Computed values

formula	method	ΔE$_{ZPE}$ upon adsorption [eV]	net Bader charge of the adsorbate [e]	ΔΦ (after minus before adsorption) at one adsorbate per 1.36 nm² [eV]	upper end of the adsorbate's harmonic vibrational spectrum [cm^-1]
SiF$_{3}$I on the Si-terminated C49-TiSi$_{2}$(021) surface (a < c < b)	rev-vdW-DF2	0.02	-0.04	0.00	945